First-principles data

According to r2SCAN, orthorhombic CdSr2P2 (#59) has an average volume per atom of 27.0 A^3/atom. At the r2SCAN level, orthorhombic CuSi2P3 (#44) shows an average volume per atom of 17.8 A^3/atom. According to r2SCAN+rVV10, trigonal MgCuCsTe2 (#156) has an average volume per atom of 32.4 A^3/atom. According to r2SCAN, tetragonal CrTa2B2 (#127) has an average volume per atom of 11.3 A^3/atom. According to r2SCAN+rVV10, tetragonal Tl2Au2Br (#139) has an average volume per atom of 26.5 A^3/atom. According to r2SCAN, rhombohedral Nb5B8F2 (#166) has an average volume per atom of 10.8 A^3/atom. According to r2SCAN+rVV10, Heusler AlTiPd2 (#225) has an average volume per atom of 14.8 A^3/atom. At the r2SCAN level, monoclinic Li4Ge2I7Br (#6) shows an average volume per atom of 31.3 A^3/atom.